Crystal  Case  Method  Remark  Ionization potential (IP) [eV]
HfSeO  sheet  rVV10  doubtful  3.92